Simulation summary

tetragonal PbPt₁₀GeP₂ (I4/mmm, No. 139) by HSEsol -> density of electronic states g(E) within roughly 0.4 eV on either side of the Fermi level 0.285 states/eV per atom
Pt7Cu2 (P-31m) by WC -> density of electronic states g(E) within roughly 0.4 eV on either side of the Fermi level 1.151 states/eV per atom
trigonal W₂Ta₂S₃Se₅ (P3m1, No. 156), neutral V(Se) defect (site 1 of 5), 48-atom cell by r²SCAN+SOC -> density of electronic states g(E) within roughly 0.4 eV on either side of the Fermi level 0.345 states/eV per atom
monoclinic Ga₄Mg₂Ca₃ (C2/m, No. 12), neutral V(Ga) defect (3-fold site), 27-atom cell by PBEsol -> density of electronic states g(E) within roughly 0.4 eV on either side of the Fermi level 0.522 states/eV per atom
Zr2InN (P63/mmc), P substituting for N, 1 in 8 by LDA -> density of electronic states g(E) within roughly 0.4 eV on either side of the Fermi level 0.426 states/eV per atom
rhombohedral AlGa₄N₂As₃ (R3m, No. 160), neutral V(N) defect (next to 4 Ga), 30-atom cell by r2SCAN -> density of electronic states g(E) within roughly 0.4 eV on either side of the Fermi level 0.180 states/eV per atom
tetragonal Pd₅Ti₃ (P4/mmm, No. 123), Be(Pd) defect (next to 2 Pd and 8 Ti), 5% Be by OFR2 -> density of electronic states g(E) within roughly 0.4 eV on either side of the Fermi level 0.689 states/eV per atom
monoclinic AuTi₁₀Sb₅ (C2, No. 5), neutral V(Sb) defect (next to 10 Ti), 32-atom cell by optPBE-vdW -> density of electronic states g(E) within roughly 0.4 eV on either side of the Fermi level 1.109 states/eV per atom
BaLaAu2Zn2 (P-3m1), In substituting for Zn, 1 in 8 by r²SCAN+SOC -> density of electronic states g(E) within roughly 0.4 eV on either side of the Fermi level 0.681 states/eV per atom
HfV8Mo3 (P3m1), neutral V vacancy (site 1 of 4), 36-atom cell by PBEsol -> density of electronic states g(E) within roughly 0.4 eV on either side of the Fermi level 0.957 states/eV per atom
PtNi3Ge2 (P4mm), Ga substituting for Ge (next to 5 Ni and 4 Pt), 25% Ga by r2SCAN -> density of electronic states g(E) within roughly 0.4 eV on either side of the Fermi level 0.329 states/eV per atom
Mg6Ag5Sn (C2/m) by AM05 -> density of electronic states g(E) within roughly 0.4 eV on either side of the Fermi level 0.289 states/eV per atom
tetragonal TaVC₂ (P4mm, No. 99), neutral vanadium on the Ta site (site 2 of 3), 48-atom cell by r2SCAN -> density of electronic states g(E) within roughly 0.4 eV on either side of the Fermi level 0.440 states/eV per atom
orthorhombic AlNi₃Co₃Nb (Amm2, No. 38), neutral V(Co) defect (site 2 of 2), 32-atom cell by HSE06 -> density of electronic states g(E) within roughly 0.4 eV on either side of the Fermi level 0.373 states/eV per atom, spin polarisation in the vicinity of the Fermi level -17.20 %, total spin moment per cell 17.19 μB, largest on-site spin moment 1.818 μB
monoclinic RuLiO₃ (C2/m, No. 12) by r2SCAN -> density of electronic states g(E) within roughly 0.4 eV on either side of the Fermi level 0.444 states/eV per atom
trigonal Al₃Zn₂ (P3̄m1, No. 164), Ga(Al) defect (next to 6 Al and 6 Zn), 1 in 21 by HSE06 -> density of electronic states g(E) within roughly 0.4 eV on either side of the Fermi level 0.304 states/eV per atom
tetragonal AlInCu₂Ni₂Ti₂ (P4̄m2, No. 115) by HSE06 -> density of electronic states g(E) within roughly 0.4 eV on either side of the Fermi level 0.355 states/eV per atom
hexagonal Co₃Ti (P6₃/mmc, No. 194) by r2SCAN (remark: doubtful) -> density of electronic states g(E) within roughly 0.4 eV on either side of the Fermi level 0.815 states/eV per atom, spin polarisation in the vicinity of the Fermi level -83.01 %, largest on-site spin moment 1.357 μB
BaNb7O9 (P4/mmm), Bi substituting for Nb (site 3 of 3), 1 in 14 by r2SCAN -> density of electronic states g(E) within roughly 0.4 eV on either side of the Fermi level 0.255 states/eV per atom
tetragonal NbTa₂ (I4/mmm, No. 139), neutral Oᵢ defect, 27-atom cell by PBEsol -> density of electronic states g(E) within roughly 0.4 eV on either side of the Fermi level 1.115 states/eV per atom
orthorhombic PtPdCaGe₂ (Cmme, No. 67), Si(Ge) defect (5-fold site), 1 in 12 by r²SCAN+SOC -> density of electronic states g(E) within roughly 0.4 eV on either side of the Fermi level 0.447 states/eV per atom
tetragonal RhV₃Ta₄ (P4/mmm, No. 123), Fe(V) defect (site 3 of 3), 1 in 12 by r2SCAN -> density of electronic states g(E) within roughly 0.4 eV on either side of the Fermi level 0.972 states/eV per atom
triclinic ZnK₃F₆ (P1̄, No. 2) by r²SCAN+D3(BJ)-ATM -> density of electronic states g(E) within roughly 0.4 eV on either side of the Fermi level 0.572 states/eV per atom
monoclinic Ag₂Au₅Mg (C2/m, No. 12), Cd(Mg) defect, 1 in 4 by HSEsol -> density of electronic states g(E) within roughly 0.4 eV on either side of the Fermi level 0.232 states/eV per atom